First-principles data

Formula  System  Theory  Remark  Result
S-for-Ir substitution at the Σ5 (310)[001] symmetric tilt grain boundary in IrAl of CsCl type  one solute atom per 0.85 nm²  RPBE  not checked against measurements; a lower, rearranged form isn't counted  solute-induced change in the work of separation per solute atom in the Rice-Wang model, lowest-energy site on either fracture surface (negative = embrittling) -2.03 eV
Si at the Cu(111)/TaN(0001) coincidence interface with N-terminated WC-type TaN  one solute atom per 0.66 nm², matched at 4:3 surface cells, rotated by 30°, TaN strained by -0.6% and -0.6%  r2SCAN  this method missed its lab check; an idealized interface, with no sites tried inside the TaN; the fracture surfaces are metastable  ΔW$_{sep}$ per solute atom (Rice-Wang), solute on the Cu fracture surface, negative for embrittlement 0.05 eV; W$_{sep}$(segregated) − W$_{sep}$(clean), solute on the Cu free surface 0.01 J/m²
chlorine at the coincidence-lattice interface of molybdenum (110) with the titanium-terminated (111) face of TiN  one solute atom per 0.98 nm², matched at 14:13 surface cells, rotated by 0.8°, TiN strained by 0.2% and -2.7%  r2SCAN  this method missed its lab check; an idealized interface, with no sites tried inside the TiN  ΔW$_{sep}$ per solute atom (Rice-Wang), solute on the TiN fracture surface, negative for embrittlement -5.45 eV; solute-induced change in the work of separation per unit area, with the solute left on the TiN fracture surface -0.89 J/m²
Zn at the Σ11 (113)[1-10] symmetric tilt grain boundary of fcc Rh  one solute atom per 0.84 nm²  r2SCAN  only its sign was checked against measurements  solute-induced change in the work of separation per solute atom in the Rice-Wang model, lowest-energy site on either fracture surface (negative = embrittling) -0.54 eV; change in work of separation per unit area (solute at its most stable site on either fracture surface) -0.10 J/m²
Mn at the Rh(111)/TiN(111) coincidence interface with Ti-terminated TiN  one solute atom per 1.00 nm², matched at 16:13 surface cells, rotated by 13.9°, TiN strained by -0.4% and -0.4%  PBEsol  the same calculation in r2SCAN missed its lab check; an idealized interface, with no sites tried inside the TiN; the conductor would break within itself first  ΔW$_{sep}$ per solute atom (Rice-Wang), solute on the Rh fracture surface, negative for embrittlement -0.03 eV
N at the Mo(110)/TaN(0001) coincidence interface with Ta-terminated WC-type TaN  one solute atom per 1.05 nm², matched at 15:14 surface cells, rotated by 0.4°, TaN strained by 1.4% and -0.7%  RPBE  the same calculation in r2SCAN missed its lab check; an idealized interface, with no sites tried inside the TaN  ΔW$_{sep}$ per solute atom (Rice-Wang), solute on the TaN fracture surface, negative for embrittlement -1.22 eV
As at a Si site of the [001] Σ5 (310) symmetric tilt grain boundary in C1 (CaF2-type) NiSi$_2$  one solute atom per 0.92 nm²  RPBE  not checked against measurements; the fracture surfaces are metastable; the cut leaves faces that lie above the crystal's plain ones  solute-induced change in the work of separation per solute atom in the Rice-Wang model, lowest-energy site on either fracture surface (negative = embrittling) -0.78 eV
B at the (11-23)[1-100] symmetric tilt grain boundary of hcp Ru  one solute atom per 0.83 nm²  r2SCAN  only its sign was checked against measurements; the host has moments that may be an artifact  solute-induced change in the work of separation per solute atom in the Rice-Wang model, solute staying where cleavage leaves it (negative = embrittling) 0.11 eV; work of separation with solute minus that without, per area (solute not moved to another surface site after cleavage) 0.02 J/m²
Th at the Ir(111)/TaN(0001) coincidence interface with N-terminated WC-type TaN  one solute atom per 1.02 nm², matched at 16:13 surface cells, rotated by 13.9°, TaN strained by 2.7% and 2.7%  r2SCAN  this method missed its lab check; an idealized interface, with no sites tried inside the TaN; the fracture surfaces are metastable  ΔW$_{sep}$ per solute atom (Rice-Wang), solute on the TaN fracture surface, negative for embrittlement -0.40 eV; solute-induced change in the work of separation per unit area, with the solute left on the TaN fracture surface -0.06 J/m²
F in an interstitial site at the Si-terminated CoSi$_2$(111)–Ru(0001) coincidence boundary  one solute atom per 0.86 nm², matched at 7:13 surface cells, rotated by 5.2°, Ru strained by 2% and 2%  RPBE  the same calculation in r2SCAN missed its lab check; an idealized interface, with no sites tried inside the Ru; the conductor would break within itself first  ΔW$_{sep}$ per solute atom (Rice-Wang), solute on the Ru fracture surface, negative for embrittlement -2.46 eV
(112)[1-10] symmetric tilt GB of C11b WSi$_2$ with an interstitial C solute  one solute atom per 0.82 nm²  PBEsol  not checked against measurements  solute-induced change in the work of separation per solute atom in the Rice-Wang model, solute staying where cleavage leaves it (negative = embrittling) -0.73 eV
Al solute at the Σ13 (510)/[001] symmetrical tilt grain boundary of fcc Cu  one solute atom per 0.98 nm²  r2SCAN  only its sign was checked against measurements  solute-induced change in the work of separation per solute atom in the Rice-Wang model, lowest-energy site on either fracture surface (negative = embrittling) 0.10 eV; change in work of separation per unit area (solute at its most stable site on either fracture surface) 0.02 J/m²
Ti_Al at the Σ3 (112)[1-10] STGB in CsCl-type RhAl  one solute atom per 0.87 nm²  RPBE  not checked against measurements  solute-induced change in the work of separation per solute atom in the Rice-Wang model, lowest-energy site on either fracture surface (negative = embrittling) -0.17 eV
N at the Σ3 (111)[1-10] symmetric tilt grain boundary of bcc W  one solute atom per 0.70 nm²  RPBE  only its sign in r2SCAN was checked against measurements  solute-induced change in the work of separation per solute atom in the Rice-Wang model, solute staying where cleavage leaves it (negative = embrittling) 0.05 eV
H solute at the Ir(111)∥bcc-Ta(110) CSL interface  one solute atom per 0.77 nm², matched at 6:5 surface cells, rotated by 19.5°, Ta strained by 0.8% and -1.3%  PBEsol  the same calculation in r2SCAN missed its lab check; an idealized interface, with no sites tried inside the Ta; the conductor would break within itself first  ΔW$_{sep}$ per solute atom (Rice-Wang), solute on the Ir fracture surface, negative for embrittlement -0.24 eV
Ti at the Σ5 (001) twist grain boundary in fcc Ir  one solute atom per 0.74 nm²  r2SCAN  only its sign was checked against measurements  solute-induced change in the work of separation per solute atom in the Rice-Wang model, lowest-energy site on either fracture surface (negative = embrittling) -0.14 eV; change in work of separation per unit area (solute at its most stable site on either fracture surface) -0.03 J/m²
O solute at the Cu(111)∥bcc-Ta(110) CSL interface  one solute atom per 0.78 nm², matched at 14:10 surface cells, rotated by 10.2°, Ta strained by 3.1% and -2.7%  RPBE  the same calculation in r2SCAN missed its lab check; an idealized interface, with no sites tried inside the Ta; the conductor would break within itself first  ΔW$_{sep}$ per solute atom (Rice-Wang), solute on the Cu fracture surface, negative for embrittlement 2.21 eV
Si segregated to the coincidence interface between Mo(110) and Ru(0001)  one solute atom per 1.05 nm², matched at 15:16 surface cells, rotated by 24.7°, Ru strained by 3% and 0.9%  PBEsol  the same calculation in r2SCAN missed its lab check; an idealized interface, with no sites tried inside the Ru  ΔW$_{sep}$ per solute atom (Rice-Wang), solute on the Mo fracture surface, negative for embrittlement -0.54 eV
Ru at the bcc Mo Σ3(110) twist grain boundary  one solute atom per 0.84 nm²  PBEsol  only its sign in r2SCAN was checked against measurements  solute-induced change in the work of separation per solute atom in the Rice-Wang model, lowest-energy site on either fracture surface (negative = embrittling) -0.16 eV
substitutional Mn on the Sc sublattice at the Σ3 (112)/[1-10] STGB in L1_2 Al$_3$Sc  one solute atom per 1.64 nm²  PBEsol  not checked against measurements; the cut leaves faces that lie above the crystal's plain ones  solute-induced change in the work of separation per solute atom in the Rice-Wang model, lowest-energy site on either fracture surface (negative = embrittling) -0.22 eV
interstitial O at the coincidence interface of Al-terminated θ-CuAl2(001) with O-terminated α-quartz SiO2(0001)  one solute atom per 1.08 nm², matched at 3:5 surface cells, rotated by 15°, SiO2 strained by 3.5% and -0.4%  RPBE  the same calculation in r2SCAN missed its lab check; an idealized interface, with no sites tried inside the SiO2; the partner has distorted; the conductor would break within itself first; the fracture surfaces are metastable; the bare oxygen-rich face may have a lower form  ΔW$_{sep}$ per solute atom (Rice-Wang), solute on the CuAl$_2$ fracture surface, negative for embrittlement 0.24 eV
interstitial C at the coincidence interface of B20 CoSi(001) with O-terminated α-quartz SiO2(0001)  one solute atom per 1.54 nm², matched at 8:7 surface cells, rotated by 0°, SiO2 strained by 2.9% and 1.8%  r2SCAN  this method missed its lab check; an idealized interface, with no sites tried inside the SiO2; the partner has distorted; may not be fully relaxed; the host has moments that may be an artifact; the interface was relaxed in a higher electronic state; the fracture surfaces are metastable; the conductor would break within itself first; the bare oxygen-rich face may have a lower form  ΔW$_{sep}$ per solute atom (Rice-Wang), solute on the CoSi fracture surface, negative for embrittlement 0.27 eV; solute-induced change in the work of separation per unit area, with the solute left on the CoSi fracture surface 0.03 J/m²
zinc at the coincidence interface of copper (111) with silicon-terminated 3C-SiC(111)  one solute atom per 0.72 nm², matched at 13:9 surface cells, rotated by 13.9°, SiC strained by -1.4% and -1.4%  PBEsol  the same calculation in r2SCAN missed its lab check; an idealized interface, with no sites tried inside the SiC; the conductor would break within itself first; includes a transfer of charge that parted faces wouldn't have  ΔW$_{sep}$ per solute atom (Rice-Wang), solute on the SiC fracture surface, negative for embrittlement -0.86 eV
Cl substituting for Al at the coincidence interface of Al-terminated θ-CuAl2(001) with Ti(0001)  one solute atom per 1.08 nm², matched at 3:15 surface cells, rotated by 15°, Ti strained by 0.1% and -3.6%  RPBE  the same calculation in r2SCAN missed its lab check; an idealized interface, with no sites tried inside the Ti; the partner has distorted; the interface was relaxed in a higher electronic state; the conductor would break within itself first  ΔW$_{sep}$ per solute atom (Rice-Wang), solute on the Ti fracture surface, negative for embrittlement -2.42 eV
interstitial F at the Σ9 (221)[1-10] symmetric tilt grain boundary in fluorite CoSi2  one solute atom per 1.27 nm²  r2SCAN  not checked against measurements  solute-induced change in the work of separation per solute atom in the Rice-Wang model, lowest-energy site on either fracture surface (negative = embrittling) -2.92 eV; change in work of separation per unit area (solute at its most stable site on either fracture surface) -0.37 J/m²; segregation energy at the free surface for the solute in its preferred site on either fracture surface, zero at an interstitial site in bulk CoSi$_2$ (negative = segregates) -4.49 eV
copper at the coincidence-lattice interface between Ru(0001) and the N-terminated (0001) face of WC-type TaN  one solute atom per 1.01 nm², matched at 16:13 surface cells, rotated by 13.9°, TaN strained by 2.2% and 2.2%  RPBE  the same calculation in r2SCAN missed its lab check; an idealized interface, with no sites tried inside the TaN; the fracture surfaces are metastable  ΔW$_{sep}$ per solute atom (Rice-Wang), solute on the Ru fracture surface, negative for embrittlement -0.01 eV
interstitial N at the coincidence interface of Si-terminated NiSi2(111) with Ti-terminated TiN(111)  one solute atom per 0.88 nm², matched at 7:12 surface cells, rotated by 10.9°, TiN strained by -2.8% and -2.8%  PBEsol  the same calculation in r2SCAN missed its lab check; an idealized interface, with no sites tried inside the TiN; the conductor would break within itself first  ΔW$_{sep}$ per solute atom (Rice-Wang), solute on the NiSi$_2$ fracture surface, negative for embrittlement 1.48 eV
S-for-Al substitution at the Σ5 (310)[001] symmetric tilt grain boundary in NiAl of CsCl type  one solute atom per 0.78 nm²  RPBE  not checked against measurements; a lower, rearranged form isn't counted  solute-induced change in the work of separation per solute atom in the Rice-Wang model, solute staying where cleavage leaves it (negative = embrittling) -1.07 eV
Ti at the coincidence interface of Ir(111) with β-Si3N4(0001)  one solute atom per 1.60 nm², matched at 25:3 surface cells, rotated by 30°, Si3N4 strained by 3.2% and 3.2%  PBEsol  the same calculation in r2SCAN missed its lab check; an idealized interface, with no sites tried inside the Si3N4  ΔW$_{sep}$ per solute atom (Rice-Wang), solute on the Ir fracture surface, negative for embrittlement 0.28 eV
Si at the coincidence interface of Mo(110) with Si-terminated 3C-SiC(111)  one solute atom per 0.84 nm², matched at 6:5 surface cells, rotated by 19.5°, SiC strained by 2.3% and 0.2%  RPBE  the same calculation in r2SCAN missed its lab check; an idealized interface, with no sites tried inside the SiC  ΔW$_{sep}$ per solute atom (Rice-Wang), solute on the Mo fracture surface, negative for embrittlement -1.00 eV
Si-site Cl at the (131) twin boundary in the C54 phase of TiSi$_2$  one solute atom per 0.73 nm², with a the shortest axis and c the longest  r2SCAN  not checked against measurements  solute-induced change in the work of separation per solute atom in the Rice-Wang model, solute staying where cleavage leaves it (negative = embrittling) -2.81 eV; work of separation with solute minus that without, per area (solute not moved to another surface site after cleavage) -0.62 J/m²; free surface segregation energy E$_{seg}$ (bulk TiSi$_2$ substitutional reference, solute not moved from its as-cleaved site, exothermic negative) -3.17 eV
interstitial O at the coincidence interface of Al3Sc(111) with O-terminated α-quartz SiO2(0001)  one solute atom per 0.87 nm², matched at 3:4 surface cells, rotated by 30°, SiO2 strained by 1.7% and 1.7%  PBEsol  the same calculation in r2SCAN missed its lab check; an idealized interface, with no sites tried inside the SiO2; the partner has distorted; a lower structure may exist; the conductor would break within itself first; the fracture surfaces are metastable; the bare oxygen-rich face may have a lower form  ΔW$_{sep}$ per solute atom (Rice-Wang), solute on the Al$_3$Sc fracture surface, negative for embrittlement 0.47 eV